Simulation summary

Within r2SCAN ΔSCF on r2SCAN+rVV10 geometries, a C atom (in C8H13HfO; bonded to H, 2 C and Hf; one of 4 alike) of the adsorbed product of the step O-H* + Hf(MeCp)2Me(OMe) → O-Hf(MeCp)Me(OMe)* + MeCpH on hydroxyl-covered monoclinic HfO2(-111) with OH densities of 2.3 nm⁻² (terminal) and 2.3 nm⁻² (bridging) (adsorbed at a surface density of 0.76 × 10¹⁴ per cm²) (remark: not checked against measurements; the product may have lower forms) is found to have a core-level C 1s binding-energy shift (relative to C bonded to H, 2 C and Hf in gaseous Hf(MeCp)2Me(OMe), a mean over 4 such atoms) of -0.20 eV, an initial-state part of the C 1s shift (relative to C bonded to H, 2 C and Hf in gaseous Hf(MeCp)2Me(OMe), a mean over 4 such atoms) of 0.56 eV and a final-state (screening) part of the C 1s shift (relative to C bonded to H, 2 C and Hf in gaseous Hf(MeCp)2Me(OMe), a mean over 4 such atoms) of -0.76 eV.
A C atom (in CHO; bonded to H and O, and to N of the surface) of reacted CO (turned into CH2NO (with NH2 from the slab, on Si)) on α-cristobalite SiO2(101) with 4.9 NH2 per nm² (coverage 0.61 per nm²) was studied in PBEsol ΔSCF on r2SCAN+rVV10 geometries (remark: not checked against measurements; one of several forms of this termination; the surface is metastable, as it has a lower form; other products may be lower; less sure, as electrons probably drifted into a level that the hole pulls down), where its ΔBE(C 1s) vs. C bonded to O in CO(g) equals -4.15 eV.